Calculated properties

Compound, Symmetry, Case, Functional, Formation enthalpy [eV]
GaAl4Sb5, No. 44, "neutral gallium-site vacancy (V_Ga), Ga-rich", r²SCAN, 2.9
L12-ordered CuAu3, -, "neutral copper-site vacancy (V_Cu), Cu-rich", r²SCAN, 0.3
zircon-type ScVO4, No. 141, "neutral oxygen-site vacancy (v_O), O-rich", r²SCAN+rVV10, 5.5
V3GaN, No. 63, "neutral nitrogen-site vacancy (v_N), N-rich", PBEsol, 3.7
MgZn3Te4, No. 115, "neutral tellurium-site vacancy (V_Te), Te-rich", r²SCAN+rVV10, 3.5
CaTi(SO4)3, R3c, "neutral O vacancy, O-rich", r²SCAN, 2.3
Sr2B2O5, No. 14, "neutral boron-site vacancy (V_B), B-rich", r²SCAN, 8.7
Sc3GaO, No. 221, "neutral gallium-site vacancy (V_Ga), Ga-rich", r²SCAN, 3.6